K2SiAs2 (Ibam) / PBEsol+D3 / directionally averaged hole effective mass (harmonic mean): 0.812 m0
AgCuCdSiS4 (I-4) / GAM (remark: doubtful) / directionally averaged hole effective mass (harmonic mean): 1.356 m0
C4H10Se (P1), +0.5% biaxial strain in the (010) plane / DFT (LDA) / directionally averaged hole effective mass (harmonic mean): 3.631 m0
tin hydride (SnH4) (I-43m) / DFT (LDA) (remark: doubtful) / directionally averaged hole effective mass (harmonic mean): 0.993 m0